Crystal  System  Theory  Remark  Result
am-Ga2O3  Ga atom (bonded to 4 O; to 5 O without the defect; 1.98 Å from the defect) at an O vacancy (charge +2; the missing O was bonded to 4 Ga; nearest metals Ga at 2.0 Å, Ga at 2.1 Å, Ga at 2.5 Å, Ga at 2.7 Å and Ga at 3.1 Å)  LAK on r2SCAN geometries  such values missed their lab check; a learned potential made the glass  quadrupole interaction constant C_Q of the ⁷¹Ga nucleus -22.8 MHz
amorphous gallium zinc oxide with an atomic Ga:Zn ratio of 5:1  Ga atom (bonded to 5 O; to 4 O without the defect; 3.58 Å from the defect) at an O vacancy (charge +2; the missing O was bonded to 2 Ga and 1 Zn; nearest metals Ga at 2.0 Å, Ga at 2.1 Å, Zn at 2.5 Å, Ga at 3.6 Å and Zn at 3.7 Å)  LAK on r2SCAN geometries  such values missed their lab check; a learned potential made the glass  quadrupole interaction constant C_Q of the ⁷¹Ga nucleus 8.8 MHz
amorphous indium gallium oxide with an atomic In:Ga ratio of 1:2  Ga atom (bonded to 4 O; to 5 O without the defect; 2.49 Å from the defect) at interstitial H (charge -1; as a hydroxyl; nearest metals Ga at 2.3 Å, Ga at 2.5 Å, Ga at 2.5 Å, Ga at 2.6 Å and In at 3.0 Å)  LAK on r2SCAN geometries  such values missed their lab check; a learned potential made the glass; metals trap two of the electrons, and in HSE06 such forms are almost never as stable as charge +1; includes a lasting rearrangement of the glass  quadrupole interaction constant C_Q of the ⁷¹Ga nucleus 21.3 MHz
amorphous phase of In-Ga-Zn-O with 1:4:1 cation stoichiometry  Ga atom (bonded to 4 O; 3.90 Å from the defect) at an O vacancy holding two H (charge +2; as one H on metal and a hydroxyl; the missing O was bonded to 3 Ga and 1 Zn; nearest metals Ga at 1.8 Å, Ga at 2.0 Å, Ga at 2.4 Å, Zn at 2.7 Å and Ga at 3.5 Å)  r2SCAN  such values missed their lab check; a learned potential made the glass  quadrupole interaction constant C_Q of the ⁷¹Ga nucleus 7.6 MHz; η (EFG) 0.61